compound; space group; system; theory; remark; result; experimental value
Sr2Mg2Al15; R-3m; -; r2SCAN; -; energy of formation -0.1 eV/atom; -
Ca2AlVO5; Ima2; neutral oxygen-site vacancy (v_O), O-rich; r2SCAN; -; defect formation energy 6.1 eV; -
Mg8Hg3OsS12; P1; -; r2SCAN; -; bulk modulus 58 GPa; -
ordered Mg0.25Zn0.75Se; I-42m; neutral selenium-site vacancy (V_Se), Se-rich; r²SCANh; -; defect formation energy 4.1 eV; -
Sr3Lu4O9; R3; -; r²SCAN+rVV10; -; bulk modulus 131 GPa; -
FeSi-type RuSi; -; -; a fit to the RPA's screening (on r²SCAN's bands); -; inverse range of the screening 1.51 Å⁻¹; -
LaMn6Sn2Ge4; P6/mmm; -; r2SCAN; the magnetic order is undecided; "largest atomic moment 3.70 μB; magnetisation 0.00 T; size of the spin polarisation at Fermi level 0.00 %; lead of parallel spins over the best other order -1 meV per magnetic atom"; -
CaCu2Si2 (112) surface; I4/mmm; -; BEEF-vdW, on RPBE's structures; -; "adsorption energy of COOH by BEEF-vdW -1.43 eV; adsorption energy of COOH less that of HCOO by BEEF-vdW 0.72 eV; adsorption energy of HCOO by BEEF-vdW -2.15 eV"; -
Sr3AlO4F; I4/mcm; -; r2SCAN; -; energy of formation -3.4 eV/atom; -
Ba2Cu2HfS5; C2/m; -; r²SCANh; -; net moment 0.0 μB/atom; -
ZrAu3; Pmmn; -; PBEsol; -; "density 15.93 g/cm³; energy above competing phases -24 meV/atom; states at Fermi level 0.50 per eV per atom"; -
KAuO; I4/mmm; -; HSE06; -; calculated least direct gap 3.03 eV; -
Cd2GeAs4 (101) surface; Pnma; -; r2SCAN; -; surface energy 0.5 J/m2; -
Li2C2O4; P21/c; -; HSE06; -; calculated band gap 5.3 eV; -
CoNi2; Immm; double counting: fixed, kelvin: 600; r²SCAN+DMFT at 600 K with a fixed double counting, paramagnetic; -; paramagnet's gap by DMFT 0.0 eV; -
Mn7Fe3; P21; -; r2SCAN; -; energy of formation 0.1 eV/atom; -
Y6Te5Se; C2/m; -; r2SCAN; -; "density 6.05 g/cm³; energy above competing phases 30 meV/atom; cohesive energy 4.83 eV/atom; states at Fermi level 0.27 per eV per atom"; -
Zn18IrW17N36; P1; (001) surface; r2SCAN; -; surface energy 1.4 J/m2; -
alpha-PbO2; Pbcn; -; r²SCAN+rVV10; -; energy of formation -1.0 eV/atom; formation enthalpy = -63.2 kcal/mol, or -0.914 eV/atom (α, 298 K)
AlTaO4; C2/m; substitutional magnesium impurity at the aluminum site (Mg_Al); r²SCAN, against HSE06's band edges; -; "defect's acceptor level, above the valence-band top 1.26 eV; defect's deepest level, from the nearer band edge 1.26 eV"; -
La17CrSn6O36; P1; -; r2SCAN; -; "shear modulus 32 GPa; Young's modulus 83 GPa"; -
Al15Si8BiSe8; C2; -; r²SCANh; -; calculated band gap 1.6 eV; -
ordered Rb0.5K0.5Te; Pmc21; -; r²SCAN+rVV10; -; bulk modulus 18 GPa; -
K16SnSi7Se8S16; Cm; -; r²SCAN+rVV10; -; calculated band gap 2.6 eV; -
PaPt2Al (11-20) surface; P63/mmc; -; r2SCAN; -; work function 4.0 eV; -
Th5Pb3Ge; P63/mcm; -; r2SCAN; -; "shear modulus 46 GPa; Young's modulus 115 GPa"; -
CsLiZnTe2 (001) surface; I-4m2; -; r²SCAN+rVV10; -; surface energy 0.3 J/m2; -
La; P-3m1; no spin; r2SCAN; -; "density 6.11 g/cm³; cohesive energy 3.89 eV/atom; states at Fermi level 1.414 per eV per atom"; La (P63/mmc): density = 6.15 g/cm³ (at STP), cohesive energy = 431 kJ/mol (atomisation enthalpy)
SrNiTeO6; P312; -; r²SCAN+U; -; volume 13 Å³/atom; -
NaSb (100) surface; P21/c; -; r²SCAN+rVV10; -; surface energy 0.3 J/m2; -
Zr3Ge; P42/n; -; LDA; -; net moment 0.0 μB/atom; -
Hf2Cu2In; P42/mnm; -; r²SCAN+rVV10; -; "elongation of the equilibrium shape 1.01; flatness of the equilibrium shape 1; share of the equilibrium shape on its main form of face 32 %; mean surface energy of the equilibrium shape 2.138 J/m²; formation energy of a 5 nm particle -0.013 eV per atom; sphericity of the equilibrium shape 0.97"; -